With LDA, we obtain for Ni2 Pb2 Sn2 Zn1 (Cm) (remark: doubtful: it includes the strain energy of another functional's geometry) an enthalpy of mixing ΔH_mix from the R3̄m end members Ni₂ZnSn₄ and Ni₂ZnPb₄ of 10.99 meV per atom.